Simulation summary

Ta2PtTe6 (space group C2/m); r2SCAN+rVV10; shear modulus: 14.8 GPa; tensile modulus: 39.4 GPa; Poisson's ratio: 0.33; density ρ: 8.92 g/cc; hydrostatic bulk modulus: 35.2 GPa; universal anisotropy factor A_U: 3.6
Sc6AlTe2 (space group P-62m); r²SCAN; shear modulus: 41.6 GPa; tensile modulus: 105 GPa; Poisson's ratio: 0.26; density ρ: 4.45 g/cc; hydrostatic bulk modulus: 70.6 GPa; universal anisotropy factor A_U: 0.27
KNiAu3(CN)6 (space group P312); r²SCAN; shear modulus: 12.9 GPa; tensile modulus: 34.7 GPa; Poisson's ratio: 0.34; density ρ: 4.55 g/cc; hydrostatic bulk modulus: 18.2 GPa; universal anisotropy factor A_U: 14
TiCoPt2 (space group P4/mmm); r²SCAN; shear modulus: 126 GPa; tensile modulus: 319 GPa; Poisson's ratio: 0.27; density ρ: 14.7 g/cc; hydrostatic bulk modulus: 228 GPa; universal anisotropy factor A_U: 0.43
Nb5Mn (space group P4/mmm); r²SCAN; shear modulus: 26.7 GPa; tensile modulus: 75.4 GPa; Poisson's ratio: 0.41; density ρ: 8.35 g/cc; hydrostatic bulk modulus: 144 GPa; universal anisotropy factor A_U: 1.2
K2LiAlH6 (space group R-3m); r²SCAN; shear modulus: 24.4 GPa; tensile modulus: 56.9 GPa; Poisson's ratio: 0.17; density ρ: 1.62 g/cc; hydrostatic bulk modulus: 28.5 GPa; universal anisotropy factor A_U: 0.16 [experiment: density 1.571 g/cm³]
C15 GdRh2; r²SCAN; shear modulus: 62.0 GPa; tensile modulus: 165 GPa; Poisson's ratio: 0.33; density ρ: 11.3 g/cc; hydrostatic bulk modulus: 163 GPa; universal anisotropy factor A_U: 0.36
BaGa2SiS6 (space group P1); r²SCAN; shear modulus: 19.9 GPa; tensile modulus: 50.6 GPa; Poisson's ratio: 0.27; density ρ: 3.55 g/cc; hydrostatic bulk modulus: 36.2 GPa; universal anisotropy factor A_U: 1.5 [experiment: BaGa2SiS6 (trigonal, R3): density 3.622 g/cm³ (calculated from lattice parameters, X-ray)]
SrZnOSe (space group Pnma); r²SCAN; shear modulus: 29.2 GPa; tensile modulus: 75.6 GPa; Poisson's ratio: 0.30; density ρ: 4.90 g/cc; hydrostatic bulk modulus: 61.4 GPa; universal anisotropy factor A_U: 0.97
C4H4O2 (space group P-1); r2SCAN+rVV10; shear modulus: 5.6 GPa; tensile modulus: 14.8 GPa; Poisson's ratio: 0.32; density ρ: 1.46 g/cc; hydrostatic bulk modulus: 11.8 GPa; universal anisotropy factor A_U: 6.0
NiAl2Cr3S8 (space group R3m); r²SCAN; shear modulus: 49.7 GPa; tensile modulus: 127 GPa; Poisson's ratio: 0.28; density ρ: 3.59 g/cc; hydrostatic bulk modulus: 95.3 GPa; universal anisotropy factor A_U: 0.08
ordered Sr0.5Ca0.5As (space group P-62m); r2SCAN+rVV10; shear modulus: 29.8 GPa; tensile modulus: 74.1 GPa; Poisson's ratio: 0.24; density ρ: 4.07 g/cc; hydrostatic bulk modulus: 48.2 GPa; universal anisotropy factor A_U: 0.05